First-principles data

| Formula | Symmetry | System | Method | Remark | Defect formation energy [eV] |
|---|---|---|---|---|---|
| RuPt | P-6m2, No. 187 | neutral vacant Pt site, 36-atom cell, Pt-rich | DFT (r2SCAN) | doubtful | 1.06 |
| ilmenite NaNbO3 | - | neutral antisite Nb on the Na sublattice, 40-atom cell, from the pure elements | MACE-MPA-0 (machine-learned potential) | - | 2.47 |
| VCoSi | I-4m2 | neutral V-on-Co antisite, under -1% of biaxial strain in the (001) plane (on the ordered crystal's own axes), 24-atom cell, from the pure elements | SevenNet-0 (machine-learned potential) | - | 1.86 |
| CrSi | P213, No. 198 | neutral interstitial H, 32-atom cell, Si-rich | optB86b-vdW | doubtful: it includes the strain energy of another functional's geometry | 0.23 |
| HfTi3N4 | P4/mmm, No. 123 | neutral vacant Hf site, 32-atom cell, from the pure elements | DFT (PBEsol) | doubtful | 3.80 |
| HfNbCN | R3m | neutral Hf vacancy, 28-atom cell, from the pure elements | DFT (PBEsol) | doubtful: it includes the strain energy of another functional's geometry | 4.69 |
| HfCo2 | Fd-3m | neutral Co-on-Hf antisite, 24-atom cell, Hf-rich | BLYP | doubtful: it includes the strain energy of another functional's geometry | 0.88 |
| BiSb3Te6 | Cm, No. 8 | neutral vacant Te site (site 4 of 6), 30-atom cell, from the pure elements | MACE-MPA-0 (machine-learned potential) | doubtful: it includes the strain energy of another functional's geometry | 0.57 |